Crystal	Space group	Method	Bulk modulus [GPa]
rhombohedral NaLiGeTeO6	R3, #146	SevenNet-l3i5 (machine-learned potential)	56